When Li3Au5S4 (space group R-3m) is calculated with HSEsol, the calculated energy gap is 2.42 eV.
We ran r2SCAN on Ga3AsS3 (space group Pmm2) and found that its mass per unit volume is 4.00 g/cm3, its signed distance to the hull of all other phases (positive above) is 19 meV atom⁻¹ and its cohesive energy is 3.58 eV per atom.